transition-state theory on ωB97M-V//r²SCAN+rVV10 gives the reaction O-H* + HfCp2Cl2 → O-Hf(C5H5)2Cl* + HCl (HfCp2Cl2 = dichlorobis(cyclopentadienyl)hafnium) at a full inhibitor layer of (dimethylamino)trimethylsilane (bound by SiMe3(NMe2) + H* → SiC3H9* + C2H7N; 2.5 per nm²), less one molecule per cell, on amorphous HfO2 with 6.7 OH per nm² (1.19 nm² cell, gas at 10 Pa) (remark: not checked against measurements; from a constrained structure, not a true saddle; one patch of a glass that a learned potential made; with estimated vibrations) an Arrhenius activation energy of the reaction from the adsorbed state at 250 °C of 1.43 eV, a decadic logarithm of the rate coefficient in s⁻¹ for reaction out of the adsorbed state at 250 °C of -0.4 and a log10 of the reactive uptake coefficient at 250 °C of -7.2.
transition-state theory on rev-vdW-DF2//r²SCAN+rVV10 gives the reaction MoCl5 → MoCl4* + Cl* at a full inhibitor layer of butanethiol (bound by BuSH + OH* → C4H9S* + H2O; 5.7 per nm²) on wz-CoO(0001) with 5.7 bridging OH nm⁻², as a model of the native oxide on cobalt (1.40 nm² supercell, gas pressure 10 Pa) (remark: not checked against measurements; a higher saddle may lie on the way; a surface atom is drawn up, over an unknown barrier; from a constrained structure, not a true saddle; its electronic state is in doubt; the top may be a constrained point on the way into the layer; this method nearly closes the oxide's gap; with estimated vibrations) a decadic logarithm of the rate coefficient in s⁻¹ for reaction out of the adsorbed state at 400 °C of -4.0.
harmonic transition-state theory on r²SCAN+rVV10//rev-vdW-DF2 predicts that the SiH2F2* → SiHF2* + H* step on the Ni-terminated δ-Ni2Si(100) slab (axes b < a < c) (remark: the same calculation in rev-vdW-DF2 missed its lab check on barriers; it probably has a faster way to split) has a base-10 logarithm of the forward reaction rate constant in s⁻¹ at 200 °C of 11.7, a base-10 logarithm of the forward reaction rate constant in s⁻¹ at 300 °C of 12.0, a base-10 logarithm of the forward reaction rate constant in s⁻¹ at 400 °C of 12.1, a log10 of the reverse reaction rate per site in s⁻¹ at unit coverages and 300 °C of 12.3 and a common logarithm of the reaction probability per molecule striking the surface from the gas at 300 °C of 0.0.
B2GP-PLYP-D3(BJ)//ωB97X-D3(BJ) gives the ReO + F⁺ + 2e⁻ channel in the electron ionization of gas-phase ReOF (remark: not checked against measurements; a ground state's spin is unsure; lacks the spin-orbit correction) a thermodynamic energy threshold E_thr at 0 K of 23.27 eV.